First-principles data

Crystal	Space group	System	Method	Substitutional energy [eV]
hexagonal Ga2S3	P6_1, No. 169	I_S (site 3 of 3), 1 in 18	DFT (PBEsol)	1.4